Task: estimate the SCAN result for Nb6PdAu (Pm-3) (remark: doubtful: it includes the strain energy of another functional's geometry).
Answer: Nb3Au–Nb3Pd mixing energy (Pm-3n endmembers as reference) 0.614 meV per atom